trigonal BaCa$_2$F$_6$ (P$\bar{3}$m1, trigonal), biaxially strained by +0.8% in the (0001) plane | PET-OMAD-S+D3(BJ) (machine-learned potential) | energy difference ΔE with respect to the unstrained lattice 0.652 meV/atom | avg. in-plane stress (+ = tension) 0.869 GPa
monoclinic CoMnSb$_6$ (C2/m, monoclinic) | DFT-PBEsol | volume 23.5 A^3/atom
WMo2N3 (P-3m1) | DFT-r2SCAN | DOS near E$_F$ (about ±0.4 eV) 0.455 states/eV per atom
purple plague (AuAl2) (Fm-3m) | PBEsol+SOC | DOS near E$_F$ (about ±0.2 eV) 0.294 states/eV per atom | mean carrier speed at the Fermi energy 10.31 10⁵ m/s
tetragonal Co$_2$HfSi$_2$ (I4/mmm, tetragonal), biaxially strained by -1.2% in the (001) plane | DFT-PBEsol | perpendicular strain ε$_⊥$ along the (001) normal 0.913 %
trigonal CaGa$_2$H$_2$ (P$\bar{3}$m1, trigonal) | optB88-vdW | DOS near E$_F$ (about ±0.2 eV) 0.054 states/eV per atom
trigonal CaMg$_2$N$_2$ (P$\bar{3}$m1, trigonal) | PET-OMat-S (machine-learned potential) | Voigt–Reuss–Hill shear modulus 72.35 GPa | E$_{Hill}$ 174.9 GPa | C11 208.3 GPa | C12 61.66 GPa | C13 50.04 GPa | C33 166.9 GPa
rhombohedral Co$_7$Mo$_3$Ti$_3$ (R3m, rhombohedral), under biaxial strain of +1.5% in the (11$\bar{2}$0) plane, other dimensions fixed | PET-OMAD-S (machine-learned potential) | energy difference ΔE with respect to the unstrained lattice 8.582 meV/atom | avg. in-plane stress (+ = tension) 7.243 GPa
hexagonal Co$_2$FePd (P$\bar{6}$m2, hexagonal) | PET-OMat-S (machine-learned potential) | C44 39.62 GPa | ν$_{VRH}$ 0.359 | polycrystalline P-wave velocity 4.880 km s⁻¹ | polycrystalline transverse sound velocity 2.288 km s⁻¹ | Debye characteristic temperature from elastic data 331.9 K
ZnSiN2 (R3m) | DFT-PBEsol | effective mass of electrons 0.22 mₑ
orthorhombic GeO$_4$Zr (Cmmm, orthorhombic) | GW (G0W0@PBEsol) | computed E$_g$^dir 3.092 eV
trigonal ordered In$_{0.25}$Ga$_{0.75}$Se (P3m1, trigonal) | PET-MAD-S 1.6+D3(BJ) (machine-learned potential) | lowest q = 0 optical phonon frequency ν$_{opt}$ (minus sign if imaginary) 12.63 cm⁻¹